Calculated properties

single Co atom adsorbed at an A-type, square-microfaceted step of Ir(111) by transition-state theory on r2SCAN+rVV10 (remark: this method missed its lab check on barriers) -> rate constant k(25 °C) per path for descent of the step by hopping 1.5e+07 s⁻¹, rate constant k(100 °C) per path for descent of the step by hopping 1.6e+08 s⁻¹, rate constant k(250 °C) per path for descent of the step by hopping 2.6e+09 s⁻¹, rate constant k(400 °C) per path for descent of the step by hopping 1.2e+10 s⁻¹
(101) surface of α-cristobalite SiO2 with 4.9 Q³ silanols per nm², reaction O-GaMe2* + glycol → O-GaMe(OCH2CH2OH)* + CH4 (co-reactant's ligand exchange; following O-H* + GaMe3 → O-GaMe2* + CH4; the grafted Ga is bonded to one O and one OH of the surface), A_cell = 1.63 nm² by transition-state theory on HSE06-D3(BJ)//r2SCAN+rVV10 with a ωB97M-V cluster correction (remark: r2SCAN+rVV10 missed its lab check on barriers) -> log_10 k(100 °C) for barrier crossing by the adsorbed reactant (k in s⁻¹) -6.0, log_10 k(200 °C) for barrier crossing by the adsorbed reactant (k in s⁻¹) -2.2, log_10 k(300 °C) for barrier crossing by the adsorbed reactant (k in s⁻¹) 0.3, log_10 k(400 °C) for barrier crossing by the adsorbed reactant (k in s⁻¹) 2.1
reaction SiCl* + H* → HCl* + Si* on Ni-terminated δ-Ni2Si(100) (axes b < a < c) precovered with 15.3 Si per nm², slab cell with a surface area of 1.05 nm² by harmonic transition-state theory on RPBE//rev-vdW-DF2 (remark: the barrier may be too high, as the path starts above the reactants' lowest state) -> log10 of the reverse rate constant in s⁻¹ at 300 °C, per site at unit coverages 8.2
β-Ga2O3 [C2/m, #12], (H_i + O_i) complex, total magnetization (μB): 0 for q = +1, 1 for q = 0 by HSE (remark: a lower electronic state was found; one charge is never the lowest (negative U); one vibration describes it poorly; from an extrapolated curve; such values missed their lab check) -> Huang-Rhys parameter for charge state 0, from the relaxed geometry of charge state +1 130
bare (111)-oriented platinum surface, C atom (bonded to 3 H and C) of intact adsorbed EtOH, surface coverage 0.94 nm⁻² by r2SCAN ΔSCF on r2SCAN+rVV10 geometries -> C 1s core-level binding energy relative to EF (calibrated against one experimental peak) 284.06 eV
hydroxylated bixbyite In2O3(111), with 3.4 bridging OH per nm², reaction O-H* + SnCl4 → O-SnCl3* + HCl (first ligand exchange), 1.78 nm² cell by transition-state theory on ωB97M-V//r2SCAN+rVV10 (remark: r2SCAN+rVV10 missed its lab check on barriers; a lower path may exist; the products lie above the transition state) -> base-10 logarithm of the rate constant (s⁻¹) at 100 °C, with the adsorbed state as the initial state -4.9, base-10 logarithm of the rate constant (s⁻¹) at 200 °C, with the adsorbed state as the initial state -1.1, base-10 logarithm of the rate constant (s⁻¹) at 300 °C, with the adsorbed state as the initial state 1.5, base-10 logarithm of the rate constant (s⁻¹) at 400 °C, with the adsorbed state as the initial state 3.2
N_O near the Al2O3/Al0.25Ga0.75N(0001) interface, amorphous Al2O3 on Al0.25Ga0.75N(000-1) (N face), interface no. 2, 2.9 Å from the interface into the Al2O3, site with 3 Al nearest neighbours by HSE (remark: one site in one model; not converged with the cell's size; its depth differs with its charge; this method missed its lab check; includes rebonding) -> total mass-weighted displacement, +2/0 11.6 amu^½ Å
wurtzite AlN [P6_3mc, #186], point defect Mn_Al, total magnetization (μB): 2 for q = +2, 3 for q = +1 by HISS (remark: this method missed its lab check) -> (2+/+) double donor level above the valence band 0.82 eV, (2+/+) double donor level below the conduction band 5.80 eV